DFT results

With PBEsol+DMFT, we obtain for a neutral missing iron atom (12-fold site) in Fe7 Ga1 N2 (Fm-3m) (periodic cell with 40 atoms) a highest long-lived on-site d-electron moment in the paramagnetic (PM) phase of 2.727 μB and a max. d-shell μ_inst of 2.901 μB. Calculations on the Co1 Pd3 (110) surface (P4/mmm) (3.8 Å thin film) with PBEsol+DMFT yield a highest long-lived on-site d-electron moment in the paramagnetic (PM) phase of 1.935 μB and a max. d-shell μ_inst of 2.021 μB. With PBEsol+DMFT, we obtain for Zn substituting for In (next to 2 Ca, 8 In and 2 Rh) in CaRhIn4 (Pmma) (1 in 16) a highest long-lived on-site d-electron moment in the paramagnetic (PM) phase of 0.026 μB and a max. d-shell μ_inst of 1.116 μB. With PBEsol+DMFT, we obtain for Ge1 O4 V1 (I4₁md) a highest long-lived on-site d-electron moment in the paramagnetic (PM) phase of 1.008 μB and a max. d-shell μ_inst of 1.546 μB. With PBEsol+DMFT, we obtain for I3 Ru1 (P-31m) a highest long-lived on-site d-electron moment in the paramagnetic (PM) phase of 0.596 μB and a max. d-shell μ_inst of 1.470 μB. With PBEsol+DMFT, we obtain for Cu3Au-type TiIr₃ a highest long-lived on-site d-electron moment in the paramagnetic (PM) phase of 0.000 μB and a max. d-shell μ_inst of 1.565 μB. Calculations on Fe3 Ni2 Pt4 (C2/m) with PBEsol+DMFT yield a highest long-lived on-site d-electron moment in the paramagnetic (PM) phase of 2.730 μB and a max. d-shell μ_inst of 2.912 μB. With PBEsol+DMFT, we obtain for a (001) film of Ba2 Cu1 O8 P2 (ca. 13 Å thick, outermost oxygen exchanged for sulfur) a highest long-lived on-site d-electron moment in the paramagnetic (PM) phase of 0.883 μB and a max. d-shell μ_inst of 0.954 μB. With PBEsol+DMFT, we obtain for the Mn1 Sb2 (001) surface (Pa-3) (6.5 Å thin film) a highest long-lived on-site d-electron moment in the paramagnetic (PM) phase of 2.624 μB and a max. d-shell μ_inst of 3.008 μB. With PBEsol+DMFT, we obtain for a neutral Sr vacancy in SrRh4P3 (P4/mmm) (32-atom cell) a highest long-lived on-site d-electron moment in the paramagnetic (PM) phase of 0.046 μB and a max. d-shell μ_inst of 1.207 μB. Calculations on Br6 Li2 Ru1 (P-31m) with PBEsol+DMFT yield a highest long-lived on-site d-electron moment in the paramagnetic (PM) phase of 1.745 μB and a max. d-shell μ_inst of 2.142 μB. Calculations on Ni2CuS6 (C2/m) with PBEsol+DMFT yield a highest long-lived on-site d-electron moment in the paramagnetic (PM) phase of 0.357 μB, a max. d-shell μ_inst of 1.100 μB and a mass enhancement m*/m of 1.611. Calculations on palladium replacing tin in K2NiF4-type Ba₂SnO₄ (substituted fraction x = 1/5) with PBEsol+DMFT yield a highest long-lived on-site d-electron moment in the paramagnetic (PM) phase of 0.000 μB and a max. d-shell μ_inst of 1.104 μB. With PBEsol+DMFT, we obtain for beryllium replacing ruthenium in B2 RuAl (Pm-3m) (substituted fraction x = 1/16) a highest long-lived on-site d-electron moment in the paramagnetic (PM) phase of 0.123 μB and a max. d-shell μ_inst of 1.393 μB. Calculations on the As1 Ge1 Nb1 (100) surface (P4/nmm) (10.7 Å thin film) with PBEsol+DMFT yield a highest long-lived on-site d-electron moment in the paramagnetic (PM) phase of 0.324 μB, a max. d-shell μ_inst of 1.787 μB and a mass enhancement m*/m of 1.147. Calculations on the Co3 Zn1 (11-20) surface (P-6m2) (3.8 Å thin film) with PBEsol+DMFT yield a highest long-lived on-site d-electron moment in the paramagnetic (PM) phase of 1.514 μB, a max. d-shell μ_inst of 1.844 μB and a mass enhancement m*/m of 4.033. With PBEsol+DMFT, we obtain for C1 Ti1 Zr1 (C2/m) a highest long-lived on-site d-electron moment in the paramagnetic (PM) phase of 0.114 μB, a max. d-shell μ_inst of 1.555 μB and a mass enhancement m*/m of 1.082. With PBEsol+DMFT, we obtain for Ni substituting for Zn in Cu2ZnSnS4 (I-4) (1 in 4) a highest long-lived on-site d-electron moment in the paramagnetic (PM) phase of 0.685 μB and a max. d-shell μ_inst of 1.040 μB. With PBEsol+DMFT, we obtain for the (110) surface of VPt (P4/mmm) (5.7 Å film) a highest long-lived on-site d-electron moment in the paramagnetic (PM) phase of 1.012 μB, a max. d-shell μ_inst of 2.214 μB and a mass enhancement m*/m of 1.650. Calculations on silicon replacing carbon (next to 3 Mo and 3 Ti) in C2 Mo3 N2 Ti1 (P3m1) (substituted fraction x = 1/8) with PBEsol+DMFT yield a highest long-lived on-site d-electron moment in the paramagnetic (PM) phase of 0.205 μB and a max. d-shell μ_inst of 1.740 μB. Calculations on manganese replacing tungsten in Al3 W1 (Pmm2) (substituted fraction x = 1/8) with PBEsol+DMFT yield a highest long-lived on-site d-electron moment in the paramagnetic (PM) phase of 2.417 μB and a max. d-shell μ_inst of 2.845 μB. Calculations on the O5 Ru2 (001) surface (C2/m) (9.7 Å thin film) with PBEsol+DMFT yield a highest long-lived on-site d-electron moment in the paramagnetic (PM) phase of 0.350 μB, a max. d-shell μ_inst of 1.686 μB and a mass enhancement m*/m of 1.317. With PBEsol+DMFT, we obtain for the (010) surface of MnCu2Zn6 (C2/m) (3.8 Å film) (remark: not the ground state) a highest long-lived on-site d-electron moment in the paramagnetic (PM) phase of 3.443 μB and a max. d-shell μ_inst of 3.558 μB. With PBEsol+DMFT, we obtain for Be1 Mn8 Sn15 (Imm2) a highest long-lived on-site d-electron moment in the paramagnetic (PM) phase of 2.159 μB and a max. d-shell μ_inst of 2.738 μB.